Calculated properties

Task: estimate the r²SCAN+rVV10 result for the (130) surface of HfSn2Se4 (Pbam).
Answer: specific surface energy 0.23 J/m2

Task: estimate the r²SCAN+rVV10 result for the (331) surface plane of nantokite (CuCl) (remark: perhaps lowered by a distortion).
Answer: specific surface energy 0.24 J/m2

Q: What does r²SCAN+rVV10 give for the (102) surface plane of Ag1 As1 Ba4 Ge1 Hg1 (P4/mmm, no. 123)?
A: The specific surface energy is 0.66 J/m2.

Task: estimate the r²SCAN result for the (110) surface of ZnAlON (Pna21).
Answer: specific surface energy 1.39 J/m2

Task: estimate the r²SCAN result for the (10-1) surface of LiBO2 (P21).
Answer: specific surface energy 0.34 J/m2

Task: estimate the r²SCAN result for the (21-32) surface plane of Ac5 Ge1 Pb3 (P63/mcm, no. 193) (remark: perhaps lowered by a distortion).
Answer: specific surface energy 0.74 J/m2

Q: What does r²SCAN give for the (110) surface plane of Ga4 Sb3 Sn1 (I-42m, no. 121)?
A: The specific surface energy is 0.58 J/m2.

Q: What does r²SCAN give for the (001) surface of Zr2CoNiGeSb (I212121) (no spin) (remark: may be polar)?
A: The specific surface energy is 1.97 J/m2.

Q: What does r²SCAN give for the (01-18) surface of Y2IrAlH12 (R3m)?
A: The specific surface energy is 0.64 J/m2.

Q: What does r²SCAN give for the (331) surface of ZnCo2S4 (Fd-3m) (no spin)?
A: The specific surface energy is 1.19 J/m2.

Task: estimate the r²SCAN+rVV10 result for the (201) surface plane of Ag1 Ge1 O5 Sb1 (Pna21, no. 33) (remark: may be polar).
Answer: specific surface energy 1.20 J/m2

Task: estimate the PBEsol result for the (0001) surface plane of Au3 N1 V2 (P-3m1, no. 164).
Answer: specific surface energy 1.09 J/m2

Q: What does r²SCAN give for the (11-23) surface plane of Ba1 Ga2 Ge15 In6 Sr3 (R3, no. 146) (remark: may be polar)?
A: The specific surface energy is 0.70 J/m2.

Task: estimate the r²SCAN result for the (11-23) surface plane of B6 Mg1 V2 (R-3m, no. 166).
Answer: specific surface energy 2.68 J/m2

Task: estimate the r²SCAN result for the (111) surface plane of Bi1 O4 Ta1 (C2/c, no. 15).
Answer: specific surface energy 0.78 J/m2

Task: estimate the r²SCAN result for the (112) surface plane of B4 Sc1 Ta1 (Immm, no. 71).
Answer: specific surface energy 2.88 J/m2

Q: What does r²SCAN give for the (100) surface plane of As4 Cd1 Mg1 Zn2 (P21, no. 4)?
A: The specific surface energy is 0.58 J/m2.

Q: What does r²SCAN give for the (201) surface plane of Al1 Be1 Ga1 O4 (Pnma, no. 62)?
A: The specific surface energy is 1.83 J/m2.

Q: What does r²SCAN give for the (001) surface plane of C2 N7 Na5 (I4/mmm, no. 139) (remark: may be polar)?
A: The specific surface energy is 0.99 J/m2.

Q: What does r²SCAN+rVV10 give for the (101) surface plane of Cl5 Ga3 O1 (P-1, no. 2)?
A: The specific surface energy is 0.09 J/m2.

Task: estimate the r²SCAN+rVV10 result for the (102) surface plane of chalcopyrite CuGaTe2.
Answer: specific surface energy 0.54 J/m2

Q: What does r²SCAN give for the (01-13) surface of Sn2SbTe3 (P-3m1)?
A: The specific surface energy is 0.09 J/m2.

Task: estimate the r²SCAN result for the (01-18) surface plane of N5 Zr6 (R-3m, no. 166).
Answer: specific surface energy 1.85 J/m2

Task: estimate the r²SCAN result for the (010) surface plane of C2 Ge1 Si1 (Pmc21, no. 26).
Answer: specific surface energy 2.21 J/m2